Calculated properties

Task: estimate the r²SCAN+rVV10 result for Rh$_6$NiPt (Cmmm).
Answer: density of states within about 0.4 eV of the Fermi level 1.299 states/eV per atom, spin polarisation near the Fermi level -3.95 % and largest spin moment on one atom 0.988 μB